According to transition-state theory on ωB97M-V//r2SCAN+rVV10, the reaction [C2H3O2]* + WF6 → F* + [C2H3O2]WF5* at a full inhibitor layer of acetic acid (bound by AcOH + OH* → C2H3O2* + H2O; 5.4 per nm²), less one molecule per cell, on amorphous Al2O3 with 7.2 OH per nm² (1.11 nm² cell, gas at 10 Pa) (remark: not checked against measurements; one patch of a glass that a learned potential made; the product can fall back, so it assumes a further step that takes 1 s; the reference layer relaxed to a lower form; the slab has a lower form; with estimated vibrations) has a log10 of the net turnover frequency in s⁻¹ at 250 °C, neglecting competing reactions of -13.7, a log10 of the net turnover frequency in s⁻¹ at 400 °C, neglecting competing reactions of -13.6 and a log10 of the net turnover frequency in s⁻¹ at 550 °C, neglecting competing reactions of -13.5.
According to transition-state theory on optB88-vdW//r2SCAN+rVV10, the reaction O-H* + Ru(EtCp)(dmpd) → O-Ru(dmpd)* + EtCpH (Ru(EtCp)(dmpd) = (2,4-dimethylpentadienyl)(ethylcyclopentadienyl)ruthenium) on β-Si₃N₄(0001) surface terminated with 6.0 OH nm⁻² and 6.0 NH nm⁻² (A = 1.50 nm², P = 10 Pa) (remark: r2SCAN+rVV10 missed its lab check on sticking probabilities; the slab has a lower form; with estimated vibrations) has a log10 of the net turnover frequency in s⁻¹ at 150 °C, neglecting competing reactions of -14.5, a log10 of the net turnover frequency in s⁻¹ at 250 °C, neglecting competing reactions of -11.9, a log10 of the net turnover frequency in s⁻¹ at 350 °C, neglecting competing reactions of -10.0 and a log10 of the net turnover frequency in s⁻¹ at 450 °C, neglecting competing reactions of -8.6.
According to transition-state theory on ωB97M-V//r2SCAN+rVV10, the reaction [C2H2N3]* + Ru(EtCp)2 → EtCp* + [C2H2N3]Ru(EtCp) (Ru(EtCp)2 = bis(ethylcyclopentadienyl)ruthenium) at a full inhibitor layer of 1,2,4-triazole (bound by triazole + OH* → C2H2N3* + H2O; 3.4 per nm²) on OH-terminated amorphous SiO₂ (4.1 OH nm⁻²) (A = 1.45 nm², P = 10 Pa) (remark: not checked against measurements; a higher saddle may lie on the way; from a constrained structure, not a true saddle; one patch of a glass that a learned potential made; the by-product is still bonded; the slab has a lower form; with estimated vibrations) has a log10 of the net turnover frequency in s⁻¹ at 150 °C, neglecting competing reactions of -33.9, a log10 of the net turnover frequency in s⁻¹ at 250 °C, neglecting competing reactions of -28.1 and a log10 of the net turnover frequency in s⁻¹ at 350 °C, neglecting competing reactions of -24.1.
According to transition-state theory on r2SCAN+rVV10, the reaction HfCl4 → HfCl3* + Cl* at a full inhibitor layer of pivalic acid (bound by tBuCOOH → C5H9O2* + ½ H2; 3.4 per nm²), less one molecule per cell, on bare Cu(111) (1.48 nm² cell, gas at 10 Pa) (remark: not checked against measurements; the inhibitors move aside, over an unknown barrier; the product can fall back, so it assumes a further step that takes 1 s; with estimated vibrations) has a log10 of the net turnover frequency in s⁻¹ at 150 °C, neglecting competing reactions of 0.0, a log10 of the net turnover frequency in s⁻¹ at 250 °C, neglecting competing reactions of 0.2 and a log10 of the net turnover frequency in s⁻¹ at 350 °C, neglecting competing reactions of 0.3.